| crystal | space group | theory | optical dielectric constant (real part, 633 nm) | imaginary part of the dielectric function at 633 nm |
|---|---|---|---|---|
| HfZr2Ir3 | Immm | r²SCAN | 7.9 | 24 |
| monoclinic Pd4Te3Se2 | C2/m | r²SCAN | -16 | 18 |
| hexagonal Ti5Sn3Si | P6_3/mcm | r²SCAN | 0.77 | 19 |
| monoclinic La3Al4Sn2 | C2/m | r²SCAN | -0.09 | 17 |
| tetragonal CaNiCuSi2 | I-4m2 | r²SCAN | -2.7 | 7.0 |
| hexagonal SrAl3 | P6_3/mmc | r²SCAN | -9.4 | 22 |
| cubic LaScAgIn | F-43m | r²SCAN | 0.73 | 11 |
| ScNi2Ga2 | I4/mmm | r²SCAN | -4.5 | 13 |